Simulation summary

InSe(0001) [P-6m2]/CrGeTe3(0001) by r2SCAN+rVV10 with HSE06 band edges (remark: this method missed its lab check) -> valence-band offset (InSe minus CrGeTe3) -0.49 eV, conduction-band offset (InSe minus CrGeTe3) 0.07 eV
PbSe(110)/LaYO3(001) by r2SCAN+rVV10 with HSE06 band edges -> valence-band offset (PbSe minus LaYO3) 1.92 eV, conduction-band offset (PbSe minus LaYO3) -4.22 eV
YN(100)/AlInP2(001) [zincblende (100)] by r2SCAN+rVV10 with HSE06 band edges (remark: this method missed its lab check) -> valence-band offset (YN minus AlInP2) -0.51 eV
ZnSiAs2(110)/SiGe(110) by HSE (remark: not checked against measurements) -> valence-band offset (ZnSiAs2 minus SiGe) -0.50 eV, conduction-band offset (ZnSiAs2 minus SiGe) 0.17 eV